First-principles data

| formula | system | method | remark | log₁₀(r(TiN(100))/r(Si3N4)), T = 150 °C | log₁₀(r(TiN(100))/r(Si3N4)), T = 250 °C |
|---|---|---|---|---|---|
| adsorbate-free TiN(100) versus a-Si3N4 with coverages of 4.3 NH2 nm⁻² and 4.3 NH nm⁻² | initial uptake of RuO4 after the inhibitor bis(dimethylamino)dimethylsilane (100 Pa; a layer with a one-molecule gap in each cell wherever it stays), precursor partial pressure 10 Pa | transition-state theory on rev-vdW-DF2//r2SCAN+rVV10 (no better than guessing on published processes) | this method missed its lab check on sticking probabilities; first steps on ideal surfaces, not a film's selectivity; one patch of a glass that a learned potential made; the slab has a lower form; this approach missed its lab check on selectivity; uptake on TiN(100) is rough | 9.5 | 9.0 |